1. surface Si vacancy on Si/Ti-terminated TiSi(001) (FeB structure), ideal bulk truncation, energetically most favorable termination: DFT-r2SCAN (remark: this method missed its lab check on pure metals' adatoms; may include the magnetism of the slab's underside; uses lower magnetic states in which it wasn't relaxed; this ideal face wouldn't be stable in equilibrium) migration barrier along [010] 2.13 eV, Arrhenius activation energy for diffusion (formation + migration) in direction [010], stoichiometric material at 300 °C 3.61 eV, E_m⊥, migration barrier perpendicular to the [010] direction 2.69 eV, diffusion activation energy normal to [010], including the defect formation energy, for the stoichiometric crystal at 300 °C 4.17 eV
2. cubic intermetallic Al₃Lu [Pm3̄m], complex of one Lu atom on an Al site and one Al vacancy: DFT-r2SCAN (remark: this method missed its lab check on diffusion in compounds) diffusion energy barrier 1.21 eV, activation enthalpy of diffusion, ΔH_f + ΔH_m, at stoichiometry and 300 °C 4.51 eV
3. orthorhombic MoN (molybdenum nitride) [Pnma], vacancy-mediated Ni diffusion, on the Mo site, paired with a V_Mo, axes b < c < a: optB86b-vdW on r2SCAN geometries (remark: not checked against measurements; the perfect host can distort, which makes this less sure; activation energies built on it missed their lab check) migration energy along [010] 2.46 eV, upper bound on the 3D migration barrier 2.93 eV, peak energy of the highest impurity–vacancy exchange step, measured from the most strongly bound impurity–vacancy pair 0.85 eV
4. B31 NiSi, vacancy-assisted diffusion of substitutional Zn on Ni sites, path: the lowest for long-range travel along one line: DFT-PBEsol (remark: not checked against measurements) diffusion energy barrier 2.52 eV
5. α-Al, vacancy-assisted diffusion of substitutional Cu on Al sites, path: the lowest for long-range travel: DFT-PBEsol diffusion energy barrier 0.58 eV
6. cubic intermetallic Zr₃Al [Pm3̄m], complex of one Al atom on an Zr site and one Zr vacancy: DFT-r2SCAN (remark: this method missed its lab check on diffusion in compounds) diffusion energy barrier 1.05 eV, activation enthalpy of diffusion, ΔH_f + ΔH_m, at stoichiometry and 300 °C 3.92 eV
7. CuAl2 [I4/mcm], Mn migration by the vacancy mechanism, on Al's site, paired with a vacancy of Al: optB86b-vdW on r2SCAN geometries (remark: not checked against measurements; an upper bound; activation energies built on it missed their lab check) migration energy in the (110) plane 0.80 eV, upper bound on the 3D migration barrier 1.39 eV, peak energy of the highest impurity–vacancy exchange step, measured from the most strongly bound impurity–vacancy pair 0.80 eV
8. hexagonal Ru [P6₃/mmc], vacancy-mediated Hf diffusion, substitutional on the Ru site, paired with V_Ru: PBEsol on r2SCAN geometries (remark: not checked against measurements) barrier to long-range 3D migration 2.36 eV, peak energy of the highest impurity–vacancy exchange step, measured from the most strongly bound impurity–vacancy pair 0.64 eV, solute–vacancy binding enthalpy at 0 K (positive when the pair is bound) 0.38 eV
9. orthorhombic intermetallic ZrAl [Cmcm], complex of one Zr atom on an Al site and one Al vacancy: DFT-PBEsol (remark: the same calculation in r2SCAN missed its lab check on diffusion in compounds; a lower path may exist) migration energy along the b axis 2.07 eV, activation energy for diffusion along b (formation + migration), stoichiometric crystal at 300 °C 5.01 eV
10. Nb [Im-3m], Co migration by the vacancy mechanism, path: the lowest for long-range travel, on Nb's site, paired with a vacancy of Nb: DFT-r2SCAN (remark: an unconfirmed saddle) diffusion energy barrier 1.42 eV
11. cubic intermetallic NiAl [Pm3̄m], vacancy-mediated Si diffusion, substitutional on the Al site, paired with V_Al: optB86b-vdW on r2SCAN geometries (remark: not checked against measurements; an upper bound; activation energies built on it missed their lab check) barrier to long-range 3D migration 1.75 eV, peak energy of the highest impurity–vacancy exchange step, measured from the most strongly bound impurity–vacancy pair 1.67 eV
12. W vacancy on Si-terminated W5Si3-type W5Si3(110), unreconstructed: DFT-PBEsol (remark: the same calculation in r2SCAN missed its lab check on pure metals' adatoms; its lowest form is Si vacancy plus Si on W's site; may not be converged with the cell's size; another, rearranged cut of this plane is lower) migration barrier along [001] 4.35 eV, Arrhenius activation energy for diffusion (formation + migration) in direction [001], stoichiometric material at 300 °C 6.09 eV, energy difference ΔE (saddle point minus unreconstructed defect) for the [001] migration path 4.21 eV
13. Ta [Im-3m], Mg migration by the vacancy mechanism, path: the lowest for long-range travel, on Ta's site, paired with a vacancy of Ta: RPBE diffusion energy barrier 0.74 eV
14. diffusion of the Sc vacancy along the coincidence interface of Al3Sc(111) with Ti-terminated TiN(111), 1:4 heterointerface supercell, azimuthal angle 0°, misfit strain of -3.4% and -3.4% accommodated in TiN: RPBE (remark: the same calculation in r2SCAN missed its lab check; an idealized interface) migration barrier along [101̄] 2.11 eV, migration barrier along [1̄21̄] 2.11 eV, lowest-direction migration energy relative to bulk -1.12 eV, migration barrier in the easiest direction minus the bulk's, plus the segregation energy -0.98 eV
15. Al2Y [Fd-3m], Al-Y divacancy: RPBE (remark: the same calculation in r2SCAN missed its lab check on diffusion in compounds) diffusion energy barrier 0.78 eV, activation enthalpy of diffusion, ΔH_f + ΔH_m, at stoichiometry and 300 °C 3.66 eV
16. diamond-cubic Ge [Fd-3m], K migration by the interstitial mechanism, path: the lowest for long-range travel, charge +1: DFT-PBEsol diffusion energy barrier 1.28 eV